Computed values

Q: What does r²SCAN give for an In atom (bonded to 5 O at 2.11 to 2.22 Å) in amorphous InGaZnO4 of low density (5.24 g/cm³) (defect-free, quenched sample 1) (remark: such values missed their lab check, which had only other elements; a learned potential made the glass)?
A: The nuclear quadrupole interaction constant C_Q(¹¹⁵In) is 207 MHz and the quadrupolar asymmetry parameter ηQ is 0.22.

Q: What does HSE06 on r2SCAN geometries give for an In atom (bonded to 6 O; 3.01 Å from the defect) at an O vacancy holding two H (charge +2; as one H on metal and a hydroxyl; the missing O was bonded to 4 In and 1 Zn; nearest metals Zn at 2.0 Å, In at 2.3 Å, In at 2.6 Å, In at 2.7 Å and In at 2.8 Å) in amorphous In-Zn-O with In:Zn = 5:1 (remark: such values missed their lab check, which had only other elements; a learned potential made the glass)?
A: The nuclear quadrupole interaction constant C_Q(¹¹⁵In) is 199 MHz.

Task: estimate the HSE06 on r2SCAN geometries result for an In atom (bonded to 6 O at 2.14 to 2.44 Å) in amorphous In-Ga-O with In:Ga = 2:1 (defect-free, quenched sample 2) (remark: such values missed their lab check, which had only other elements; a learned potential made the glass; the sign means little, as η is near 1).
Answer: nuclear quadrupole interaction constant C_Q(¹¹⁵In) 210 MHz

Q: What does r²SCAN give for an In atom (bonded to 7 O at 2.18 to 2.64 Å) in amorphous-phase In2O3 (defect-free, quenched sample 2) (remark: such values missed their lab check, which had only other elements; a learned potential made the glass)?
A: The nuclear quadrupole interaction constant C_Q(¹¹⁵In) is 123 MHz and the quadrupolar asymmetry parameter ηQ is 0.38.

Q: What does r²SCAN give for an In atom (bonded to 6 O at 2.03 to 2.33 Å) in amorphous 1:1:4 indium-gallium-zinc oxide (defect-free, quenched sample 3) (remark: such values missed their lab check, which had only other elements; a learned potential made the glass)?
A: The nuclear quadrupole interaction constant C_Q(¹¹⁵In) is -310 MHz and the quadrupolar asymmetry parameter ηQ is 0.53.

Q: What does LAK on r2SCAN geometries give for an In atom (bonded to 5 O; 3.89 Å from the defect) at interstitial H (charge +1; as a hydroxyl; nearest metals Ga at 2.4 Å, In at 2.6 Å, In at 2.9 Å, In at 3.1 Å and In at 3.3 Å) in amorphous 10:1:1 indium-gallium-zinc oxide (remark: such values missed their lab check, which had only other elements; a learned potential made the glass; includes a lasting rearrangement of the glass)?
A: The nuclear quadrupole interaction constant C_Q(¹¹⁵In) is -153 MHz.

Task: estimate the r²SCAN result for an In atom (bonded to 5 O; to 6 O without the defect; 2.52 Å from the defect) at interstitial H (charge +1; as a hydroxyl; nearest metals Zn at 2.5 Å, In at 2.5 Å, In at 2.7 Å, In at 2.7 Å and In at 2.8 Å) in amorphous In-Zn-O with In:Zn = 1:2 (remark: such values missed their lab check, which had only other elements; a learned potential made the glass).
Answer: nuclear quadrupole interaction constant C_Q(¹¹⁵In) 145 MHz and quadrupolar asymmetry parameter ηQ 0.60

Q: What does r²SCAN give for an In atom (bonded to 6 O; 2.53 Å from the defect) at interstitial H (charge -1; as a hydroxyl; nearest metals Zn at 2.5 Å, In at 2.5 Å, In at 2.5 Å, In at 2.7 Å and Zn at 2.9 Å) in amorphous 4:2:3 indium-gallium-zinc oxide (remark: such values missed their lab check, which had only other elements; a learned potential made the glass; it may ionize in a larger cell; metals trap two of the electrons, and in HSE06 such forms are almost never as stable as charge +1)?
A: The nuclear quadrupole interaction constant C_Q(¹¹⁵In) is -91 MHz and the quadrupolar asymmetry parameter ηQ is 0.62.

Q: What does r²SCAN give for an In atom (bonded to 6 O and 1 H; to 6 O without the defect; 2.01 Å from the defect) at interstitial H (charge -1; as H on metal; nearest metals Ga at 1.9 Å, In at 2.0 Å, Zn at 2.5 Å, In at 3.0 Å and In at 3.1 Å) in amorphous 2:1:1 indium-gallium-zinc oxide (remark: such values missed their lab check, which had only other elements; a learned potential made the glass; usually not the lowest form at this charge)?
A: The nuclear quadrupole interaction constant C_Q(¹¹⁵In) is 126 MHz and the quadrupolar asymmetry parameter ηQ is 0.46.

Task: estimate the r2SCAN with semicore states result for an In atom (bonded to 6 O at 2.08 to 2.24 Å) in amorphous In-Ga-O with In:Ga = 3:1 (defect-free, quenched sample 3) (remark: such values missed their lab check, which had only other elements; a learned potential made the glass).
Answer: nuclear quadrupole interaction constant C_Q(¹¹⁵In) -199 MHz

Q: What does LAK on r2SCAN geometries give for an In atom (bonded to 6 O at 2.06 to 2.54 Å) in amorphous 4:1:1 indium-gallium-zinc oxide (defect-free, quenched sample 1) (remark: such values missed their lab check, which had only other elements; a learned potential made the glass)?
A: The nuclear quadrupole interaction constant C_Q(¹¹⁵In) is -205 MHz.

Task: estimate the LAK on r2SCAN geometries result for an In atom (bonded to 5 O; to 6 O without the defect; 2.31 Å from the defect) at an O vacancy (charge 0; the missing O was bonded to 1 In and 2 Ga; nearest metals Ga at 1.5 Å, Ga at 1.6 Å, In at 2.3 Å, Zn at 3.1 Å and Ga at 3.4 Å) in amorphous In-Ga-Zn oxide (In:Ga:Zn = 1:1:2) (remark: such values missed their lab check, which had only other elements; a learned potential made the glass).
Answer: nuclear quadrupole interaction constant C_Q(¹¹⁵In) -290 MHz

Q: What does HSE06 on r2SCAN geometries give for an In atom (bonded to 4 O at 2.02 to 2.12 Å) in amorphous 2:2:1 indium-gallium-zinc oxide (defect-free, quenched sample 3) (remark: such values missed their lab check, which had only other elements; a learned potential made the glass)?
A: The nuclear quadrupole interaction constant C_Q(¹¹⁵In) is 366 MHz.